{"compound": "3-layer stack of InSe in AbbA CaaC AbbA stacking", "system": "site order bottom to top, uppercase = anion, symmetric double-gate doping, Tel = 300 K, fixed ions", "method": "rev-vdW-DF2", "remark": "not checked against measurements", "share of the carriers on layer 1 from the bottom with 3×10¹³ holes per cm²": 0.29, "share of the carriers on layer 2 from the bottom with 3×10¹³ holes per cm²": 0.43, "share of the carriers on layer 3 from the bottom with 3×10¹³ holes per cm²": 0.29, "share of the carriers on layer 1 from the bottom with 1×10¹³ holes per cm²": 0.27, "share of the carriers on layer 2 from the bottom with 1×10¹³ holes per cm²": 0.46, "share of the carriers on layer 3 from the bottom with 1×10¹³ holes per cm²": 0.27}
{"compound": "antiparallel bilayer PtS2 with AbC AcB stacking", "system": "site order bottom to top, uppercase = anion, symmetric double-gate doping, Tel = 300 K, fixed ions", "method": "r²SCAN+rVV10", "remark": "not checked against measurements", "share of the carriers on layer 1 from the bottom with 3×10¹³ holes per cm²": 0.54, "share of the carriers on layer 2 from the bottom with 3×10¹³ holes per cm²": 0.46, "share of the carriers on layer 1 from the bottom with 1×10¹³ holes per cm²": 0.54, "share of the carriers on layer 2 from the bottom with 1×10¹³ holes per cm²": 0.46, "share of the carriers on layer 1 from the bottom with 0.3×10¹³ holes per cm²": 0.54, "share of the carriers on layer 2 from the bottom with 0.3×10¹³ holes per cm²": 0.46}
{"compound": "van der Waals stack of 3 H-phase MoTe2 sheets in the order AbA, CaC, AbA", "system": "site order bottom to top, uppercase = anion, symmetric double-gate doping, Tel = 300 K, fixed ions", "method": "r²SCAN+rVV10", "remark": "not checked against measurements", "share of the carriers on layer 1 from the bottom with 3×10¹³ holes per cm²": 0.40, "share of the carriers on layer 2 from the bottom with 3×10¹³ holes per cm²": 0.21, "share of the carriers on layer 3 from the bottom with 3×10¹³ holes per cm²": 0.40, "share of the carriers on layer 1 from the bottom with 1×10¹³ holes per cm²": 0.36, "share of the carriers on layer 2 from the bottom with 1×10¹³ holes per cm²": 0.28, "share of the carriers on layer 3 from the bottom with 1×10¹³ holes per cm²": 0.36}
{"compound": "a bilayer of MoSSe (S-Mo-Se from the bottom) on MoSSe (Se-Mo-S from the bottom) in AbA BcB stacking", "system": "sites lettered from the bottom, anions in capitals, doped by two symmetric gates, carriers at 300 K, atoms held fixed", "method": "LDA", "remark": "not checked against measurements", "share of the carriers on layer 1 from the bottom with 3×10¹³ holes per cm²": 0.47, "share of the carriers on layer 2 from the bottom with 3×10¹³ holes per cm²": 0.53, "share of the carriers on layer 1 from the bottom with 1×10¹³ holes per cm²": 0.47, "share of the carriers on layer 2 from the bottom with 1×10¹³ holes per cm²": 0.53, "share of the carriers on layer 1 from the bottom with 0.3×10¹³ holes per cm²": 0.47, "share of the carriers on layer 2 from the bottom with 0.3×10¹³ holes per cm²": 0.53}
{"compound": "3-layer WSe2 with AbA CaC AbA stacking", "system": "site order bottom to top, uppercase = anion, symmetric double-gate doping, Tel = 300 K, fixed ions", "method": "rev-vdW-DF2 with spin-orbit coupling", "remark": "not checked against measurements", "share of the carriers on layer 1 from the bottom with 3×10¹³ holes per cm²": 0.41, "share of the carriers on layer 2 from the bottom with 3×10¹³ holes per cm²": 0.17, "share of the carriers on layer 3 from the bottom with 3×10¹³ holes per cm²": 0.41, "share of the carriers on layer 1 from the bottom with 1×10¹³ holes per cm²": 0.41, "share of the carriers on layer 2 from the bottom with 1×10¹³ holes per cm²": 0.18, "share of the carriers on layer 3 from the bottom with 1×10¹³ holes per cm²": 0.41}